Computed values

r2SCAN+rVV10 run on a free-standing (-101) film of 8 cation layers cut from monoclinic (P21/c) Hf0.5Zr0.5O2, Hf and Zr in alternate planes, with 3 HCl taken up on each face per 35 Å² cell (remark: not checked against measurements) finished: surface stress component parallel to the 5.21 Å lattice vector (positive = tensile) = 0.31 N/m, in-plane surface stress normal to the 5.21 Å lattice vector (positive = tensile) = -3.56 N/m, magnitude of the surface shear stress along the 5.21 Å cell edge = 0.02 N/m